Task: estimate the r2SCAN+rVV10 result for W(CO)6 adsorbed on bare α-Al2O3(0001) (coverage 0.73 per nm², intact).
Answer: minimum O-Al distance between adsorbate O and surface Al 2.11 Å, largest Δr(W–C) upon adsorption -0.028 Å and largest Δr(C–O) upon adsorption 0.010 Å